DFT results

When an In atom (bonded to 5 O at 2.06 to 2.46 Å) in amorphous oxide of In and Ga in the atomic ratio 1:2 (non-defective cell, melt-quench realization 5) is calculated with r²SCAN (remark: such values missed their lab check, which had only other elements; a learned potential made the glass), the C_Q(¹¹⁵In) is -89 MHz and the EFG asymmetry parameter η is 0.51.

We ran r²SCAN on an In atom (bonded to 5 O at 2.03 to 2.64 Å) in amorphous oxide of In and Zn in the atomic ratio 2:1 (non-defective cell, melt-quench realization 6) (remark: such values missed their lab check, which had only other elements; a learned potential made the glass) and found that its C_Q(¹¹⁵In) is -138 MHz and its EFG asymmetry parameter η is 0.87.

When an In atom (bonded to 6 O; 3.78 Å from the defect) at an O vacancy (charge +2; the missing O was bonded to 2 In and 1 Ga; nearest metals Ga at 2.1 Å, In at 2.2 Å, In at 2.3 Å, In at 3.2 Å and Zn at 3.3 Å) in amorphous mixed oxide of indium, gallium and zinc in the atomic proportions 3:1:1 is calculated with LAK on r²SCAN geometries (remark: such values missed their lab check, which had only other elements; a learned potential made the glass; includes a lasting rearrangement of the glass; the sign means little, as η is near 1), the C_Q(¹¹⁵In) is 97 MHz.

When an In atom (bonded to 5 O; 3.27 Å from the defect) at interstitial H (charge -1; as H on metal; nearest metals Ga at 1.7 Å, Ga at 2.0 Å, In at 3.1 Å, In at 3.1 Å and In at 3.3 Å) in amorphous oxide of In and Ga in the atomic ratio 1:1 is calculated with r²SCAN (remark: such values missed their lab check, which had only other elements; a learned potential made the glass; usually not the lowest form at this charge), the C_Q(¹¹⁵In) is 128 MHz and the EFG asymmetry parameter η is 0.34.

We ran HSE06 on r²SCAN geometries on an In atom (bonded to 6 O; 2.65 Å from the defect) at interstitial H (charge -1; as H on metal; nearest metals Zn at 1.7 Å, Ga at 1.8 Å, In at 2.6 Å, Ga at 3.0 Å and Zn at 3.0 Å) in amorphous mixed oxide of indium, gallium and zinc in the atomic proportions 2:1:3 (remark: such values missed their lab check, which had only other elements; a learned potential made the glass; usually not the lowest form at this charge) and found that its C_Q(¹¹⁵In) is -229 MHz.

We ran HSE06 on r²SCAN geometries on an In atom (bonded to 5 O; 3.76 Å from the defect) at an O vacancy with one H 3.0 Å away (charge -1; as H on metal; the missing O was bonded to 1 In and 3 Zn; the metals nearest to the vacant site are Zn at 1.4 Å, Zn at 1.5 Å, In at 2.1 Å, Zn at 2.5 Å and Zn at 3.2 Å) in amorphous In-Zn oxide (In:Zn = 1:3) (remark: such values missed their lab check, which had only other elements; a learned potential made the glass; it may ionize in a larger cell; metals trap two of the electrons, and in HSE06 such forms are almost never as stable as charge +1; the sign means little, as η is near 1) and found that its C_Q(¹¹⁵In) is -141 MHz.

We ran LAK on r²SCAN geometries on an In atom (bonded to 4 O and 1 H; to 5 O without the defect; 1.98 Å from the defect) at an O vacancy holding one H (charge -1; as H on metal; the missing O was bonded to 1 In, 1 Ga and 1 Zn; nearest metals Ga at 1.7 Å, Zn at 1.7 Å, In at 2.4 Å, Ga at 2.6 Å and In at 2.9 Å) in amorphous InGaZnO₄ (remark: such values missed their lab check, which had only other elements; a learned potential made the glass; it may ionize in a larger cell; metals trap two of the electrons, and in HSE06 such forms are almost never as stable as charge +1) and found that its C_Q(¹¹⁵In) is -259 MHz.

When an In atom (bonded to 6 O; to 5 O without the defect; 3.17 Å from the defect) at an O vacancy holding one H (charge -1; as H on metal; the missing O was bonded to 1 In and 2 Ga; nearest metals In at 1.7 Å, Ga at 1.9 Å, Ga at 1.9 Å, Ga at 3.2 Å and Ga at 3.6 Å) in amorphous In-Ga-Zn oxide (In:Ga:Zn = 1:4:1) is calculated with HSE06 on r²SCAN geometries (remark: such values missed their lab check, which had only other elements; a learned potential made the glass; metals trap two of the electrons, and in HSE06 such forms are almost never as stable as charge +1), the C_Q(¹¹⁵In) is -123 MHz.

When an In atom (bonded to 5 O; 3.45 Å from the defect) at an O vacancy (charge +2; the missing O was bonded to 2 In and 1 Ga; nearest metals Ga at 2.1 Å, In at 2.4 Å, In at 2.4 Å, Zn at 2.9 Å and In at 3.5 Å) in amorphous mixed oxide of indium, gallium and zinc in the atomic proportions 10:1:1 is calculated with LAK on r²SCAN geometries (remark: such values missed their lab check, which had only other elements; a learned potential made the glass; the sign means little, as η is near 1), the C_Q(¹¹⁵In) is -162 MHz.

We ran r²SCAN on an In atom (bonded to 5 O at 2.05 to 2.23 Å) in amorphous oxide of In and Ga in the atomic ratio 2:1 (non-defective cell, melt-quench realization 3) (remark: such values missed their lab check, which had only other elements; a learned potential made the glass) and found that its C_Q(¹¹⁵In) is 104 MHz and its EFG asymmetry parameter η is 0.56.

We ran r²SCAN on an In atom (bonded to 6 O; 3.97 Å from the defect) at an O vacancy (charge 0; the missing O was bonded to 2 In, 1 Ga and 1 Zn; nearest metals Zn at 1.5 Å, Ga at 1.7 Å, In at 2.2 Å, In at 2.7 Å and In at 3.2 Å) in amorphous In-Ga-Zn oxide (In:Ga:Zn = 3:2:1) (remark: such values missed their lab check, which had only other elements; a learned potential made the glass) and found that its C_Q(¹¹⁵In) is -164 MHz and its EFG asymmetry parameter η is 0.32.

We ran r²SCAN on an In atom (bonded to 6 O; 2.83 Å from the defect) at interstitial H (charge -1; as a hydroxyl; nearest metals Zn at 2.6 Å, In at 2.7 Å, Ga at 2.8 Å, Zn at 2.8 Å and In at 2.8 Å) in amorphous In-Ga-Zn oxide (In:Ga:Zn = 5:1:6) (remark: such values missed their lab check, which had only other elements; a learned potential made the glass; it may ionize in a larger cell; metals trap two of the electrons, and in HSE06 such forms are almost never as stable as charge +1) and found that its C_Q(¹¹⁵In) is 204 MHz and its EFG asymmetry parameter η is 0.86.

We ran HSE06 on r²SCAN geometries on an In atom (bonded to 5 O at 2.07 to 2.18 Å) in amorphous oxide of In and Ga in the atomic ratio 3:1 (non-defective cell, melt-quench realization 8) (remark: such values missed their lab check, which had only other elements; a learned potential made the glass) and found that its C_Q(¹¹⁵In) is -197 MHz.

We ran HSE06 on r²SCAN geometries on an In atom (bonded to 4 O at 1.99 to 2.18 Å) in amorphous In₂O₃ (non-defective cell, melt-quench realization 5) (remark: such values missed their lab check, which had only other elements; a learned potential made the glass) and found that its C_Q(¹¹⁵In) is -292 MHz.

When an In atom (bonded to 5 O; to 6 O without the defect; 2.55 Å from the defect) at an O vacancy (charge +2; the missing O was bonded to 3 In and 1 Zn; nearest metals In at 2.2 Å, Zn at 2.2 Å, In at 2.5 Å, In at 2.5 Å and Zn at 3.2 Å) in amorphous In-Zn oxide (In:Zn = 1:2) is calculated with r²SCAN (remark: such values missed their lab check, which had only other elements; a learned potential made the glass; includes a lasting rearrangement of the glass; the sign means little, as η is near 1), the C_Q(¹¹⁵In) is 266 MHz and the EFG asymmetry parameter η is 0.92.

We ran HSE06 on r²SCAN geometries on an In atom (with a share of the trapped electrons; neighbours O at 2.19, 2.24, 2.28 and 2.38 Å; nearest metal In at 2.81 Å; 2.91 Å from the defect) at interstitial H (charge -1; as a hydroxyl; nearest metals Zn at 2.4 Å, In at 2.6 Å, In at 2.9 Å, In at 3.0 Å and In at 3.0 Å) in amorphous oxide of In and Zn in the atomic ratio 5:1 (remark: such values missed their lab check, which had only other elements; a learned potential made the glass; the structure isn't a minimum in HSE06; it may ionize in a larger cell; metals trap two of the electrons, and in HSE06 such forms are almost never as stable as charge +1; includes a lasting rearrangement of the glass) and found that its C_Q(¹¹⁵In) is -258 MHz and its EFG asymmetry parameter η is 0.54.